At the PET-MAD-S 1.6 (machine-learned potential) level, Ag2Au4Y [I4/mmm, No. 139] shows an elastic stiffness coefficient c44 of 15.50 GPa, a Poisson's ratio νH in the Hill approximation of 0.392, a longitudinal acoustic velocity (polycrystalline average) of 3.276 km s⁻¹, a shear sound speed (polycrystalline) of 1.379 km s⁻¹ and a Debye temperature from elastic constants of 172.6 K. At the r2SCAN meta-GGA level, Ba2MnB2O6 [C2/m] (spins alternating (110) planes) shows a highest spin magnetic moment among all atomic sites of 4.550 μ_B and an E − EFM (FM-initialized reference) of -7.07 meV per Mn atom. At the HSEsol level, SnFe3 [P6_3/mmc, No. 194] (ε_biax = -0.5% in the (10-10) plane) shows a theoretical band gap of 0.00 eV. At the rMS-RPBEl level, NiCuDyGe2 [I-4m2, No. 119] (-4.5% [100] uniaxial strain) shows a D(E) averaged from about 0.2 eV below to about 0.2 eV above EF of 1.173 states/eV per atom, a spin polarization ratio near the Fermi energy of -60.55 % and a highest spin magnetic moment among all atomic sites of 4.589 μ_B. According to r2SCAN meta-GGA, ordered Cd0.75Mg0.25S0.5Te0.5 [Pmm2, No. 25] (ε_biax = -0.8% in the (100) plane) has a hole conductivity effective mass (directional harmonic mean) of 0.341 m₀, a strain energy per atom of 1.009 meV per atom and an average in-plane stress (tensile positive) of -0.587 GPa. According to r2SCAN meta-GGA, Ca4Ir2PdPtN4 [Fmmm] has an E_f of -0.77 eV/atom. According to HSE06 hybrid DFT, V3Ru2Fe2 [C2/m] (spins parallel) has a theoretical band gap of 0.00 eV. According to PET-OMat-S (machine-learned potential), USi3 (uranium trisilicide) [Pm-3m, No. 221] (ε_biax = +0.5% in the (001) plane) has a strain energy per atom of 0.572 meV per atom and an average in-plane stress (tensile positive) of 1.078 GPa. According to HSE06 hybrid DFT, ordered Si0.5Ge0.4Sn0.1 [Imm2, No. 44] has a maximum distance from Si to its first-shell neighbors of 2.546 Å. According to HSE06 hybrid DFT, FeSc3O6 [Cmc2_1, No. 36] (spin-polarized, FM) has a magnetic moment per atom of 0.50 μB/atom. At the r2SCAN+D3(BJ) level, WNb2ZrS8 [P3m1, No. 156] shows a volumetric mass density of 5.021 g/cm^3, an average nearest-neighbor distance ⟨dNN⟩ of 2.478 Å, a unit cell dimension a of 3.343 Å, a unit cell dimension c of 24.51 Å and an avg. NN distance at the W site (6 neighbors) of 2.446 Å. According to HSE03, rhombohedral quicksilver (remark: doubtful) has an average band velocity magnitude at EF of 14.31 10⁵ m/s.